Simulation summary

1. SiCl2SiCl3 adsorbed on the Si-terminated Mo5Si3(110) surface: RPBE//rev-vdW-DF2 (remark: the same calculation in rev-vdW-DF2 missed its lab check) formation energy relative to HCl(g), SiH4(g) and H2(g) -3.31 eV
2. W on Ga's site with added H near the interface of amorphous HfO2 on amorphous InGaZnO4, 6.1 Å into the amorphous InGaZnO4 from interface 1: TASK (remark: one site in one model; shallow levels aren't counted; includes a wider rearrangement of the stack) Fermi-level-independent charge state in the band gap of amorphous InGaZnO4 4 e
3. amorphous Ga2O3, O atom (bonded to 3 Ga; 2.70 Å from the defect) at interstitial H (charge -1; as a hydroxyl; nearest metals Ga at 2.4 Å, Ga at 2.5 Å, Ga at 2.7 Å, Ga at 3.3 Å and Ga at 3.3 Å): LAK on r²SCAN geometries (remark: such values missed their lab check; a learned potential made the glass; metals trap two of the electrons; includes a lasting rearrangement of the glass) ¹⁷O quadrupolar coupling constant C_Q 5.80 MHz
4. amorphous In-Zn mixed oxide with a molar In-to-Zn ratio of 1:1, Zn atom (bonded to 4 O; 3.74 Å from the defect) at an O vacancy holding one H (charge -1; as H on metal; the missing O was bonded to 1 In and 2 Zn; nearest metals Zn at 1.7 Å, Zn at 1.9 Å, In at 2.1 Å, Zn at 3.3 Å and Zn at 3.5 Å): HSE06 on r²SCAN geometries (remark: such values missed their lab check; a learned potential made the glass; it may ionize in a larger cell; metals trap two of the electrons, and in HSE06 such forms are almost never as stable as charge +1) ⁶⁷Zn quadrupole coupling constant (C_Q) 26.7 MHz